Computed values

Al_5 on clean MgO(100) (energetically preferred 3D or upright adsorption geometry) was studied in r2SCAN+rVV10 (remark: the program warned about an electronic state), where its d_min(Al-Al) in the cluster equals 2.56 angstrom, its d_min to surface O equals 1.92 angstrom, its qB(cluster) equals 0.48 e, its net Hirshfeld spin moment of the cluster equals 0.5 μB and its E_adh, frozen free-cluster reference (positive = bound) equals 4.13 eV.
Within DFT (PBEsol), a 5-atom aluminum nucleus on the clean distorted cubic TaN(100) surface (energetically preferred 3D or upright adsorption geometry) (remark: a soft, vacancy-free slab, unlike the real crystal) is found to have a d_min(Al-Al) in the cluster of 2.58 angstrom, a d_min to surface N of 1.98 angstrom, a qB(cluster) of 2.01 e, a net Hirshfeld spin moment of the cluster of 0.0 μB and an E_adh, frozen free-cluster reference (positive = bound) of 8.90 eV.
Within r2SCAN+rVV10, Al_6 on clean GaAs(110) (most stable of the structures adsorbed flat) (remark: the flat form isn't level) is found to have a d_min(Al-Al) in the cluster of 2.51 angstrom, a d_min to surface As of 2.48 angstrom, a net Hirshfeld spin moment of the cluster of 0.0 μB and an E_adh, frozen free-cluster reference (positive = bound) of 9.38 eV.
a 5-atom Al cluster on a free monolayer of MoS2, with one top S in 16 missing (lowest flat-lying form) was studied in r2SCAN+rVV10 (remark: the flat form isn't level), where its d_min(Al-Al) in the cluster equals 2.64 angstrom, its d_min to surface S equals 2.43 angstrom, its qB(cluster) equals 2.83 e, its net Hirshfeld spin moment of the cluster equals 0.6 μB and its E_adh, frozen free-cluster reference (positive = bound) equals 5.19 eV.
Al_6 on clean InP(110) (most stable of the structures adsorbed flat) was studied in r2SCAN+rVV10 (remark: may include a change of the surface itself; the flat form isn't level), where its d_min(Al-Al) in the cluster equals 2.54 angstrom, its d_min to surface P equals 2.37 angstrom, its net Hirshfeld spin moment of the cluster equals 0.0 μB and its E_adh, frozen free-cluster reference (positive = bound) equals 8.39 eV.
Within r2SCAN+rVV10, Al6 cluster on W(110) (most stable of the structures adsorbed flat) is found to have a d_min(Al-Al) in the cluster of 2.69 angstrom, a d_min to surface W of 2.62 angstrom, a qB(cluster) of 3.66 e, a net Hirshfeld spin moment of the cluster of 0.0 μB and an E_adh, frozen free-cluster reference (positive = bound) of 16.94 eV.
Within r2SCAN+rVV10, a 6-atom Al cluster on Ru(0001), with a full layer of H in fcc hollows (lowest flat-lying form) is found to have a d_min(Al-Al) in the cluster of 2.63 angstrom, a d_min to surface H of 2.00 angstrom, a net Hirshfeld spin moment of the cluster of 0.0 μB and an E_adh, frozen free-cluster reference (positive = bound) of 10.27 eV.
Within r2SCAN+rVV10, Al5 cluster on Cu(111) (energetically preferred 3D or upright adsorption geometry) is found to have a d_min(Al-Al) in the cluster of 2.61 angstrom, a d_min to surface Cu of 2.36 angstrom, a qB(cluster) of 3.07 e, a net Hirshfeld spin moment of the cluster of 0.0 μB and an E_adh, frozen free-cluster reference (positive = bound) of 9.28 eV.
Within r2SCAN+rVV10, a 6-atom Al cluster on α-cristobalite SiO2(101) with 4.9 single silanols per nm² (lowest flat-lying form) (remark: the flat form isn't level) is found to have a d_min(Al-Al) in the cluster of 2.46 angstrom, a d_min to surface O of 2.02 angstrom, a net Hirshfeld spin moment of the cluster of 0.1 μB and an E_adh, frozen free-cluster reference (positive = bound) of 1.52 eV.
Al4 cluster on Ir(111) (most stable of the structures adsorbed flat) was studied in r2SCAN+rVV10, where its d_min(Al-Al) in the cluster equals 2.74 angstrom, its d_min to surface Ir equals 2.45 angstrom, its qB(cluster) equals 5.50 e, its net Hirshfeld spin moment of the cluster equals 0.0 μB and its E_adh, frozen free-cluster reference (positive = bound) equals 14.07 eV.
a 5-atom Al cluster on Si(111), with one CH3 on each top Si atom (lowest heaped or upright form) was studied in r2SCAN+rVV10, where its d_min(Al-Al) in the cluster equals 2.47 angstrom, its d_min to surface H equals 3.05 angstrom, its net Hirshfeld spin moment of the cluster equals 0.9 μB and its E_adh, frozen free-cluster reference (positive = bound) equals 0.53 eV.
Within r2SCAN+rVV10, Al4 cluster adsorbed on the bare WC(0001) surface with W termination (most stable of the structures adsorbed flat) is found to have a d_min(Al-Al) in the cluster of 2.54 angstrom, a d_min to surface W of 2.55 angstrom, a net Hirshfeld spin moment of the cluster of 0.0 μB and an E_adh, frozen free-cluster reference (positive = bound) of 11.51 eV.